{"formula": "Rb2O2", "sg": "Cmce, No. 64", "case": "start: HSE06", "xc": "derived from G0W0@HSE06", "E_g(G0W0) − E_g(HSE06) [eV]": 1.55}
{"formula": "BiRbClF6", "sg": "Cm, No. 8", "case": "start: HSE06", "xc": "derived from G0W0@HSE06", "E_g(G0W0) − E_g(HSE06) [eV]": 3.39}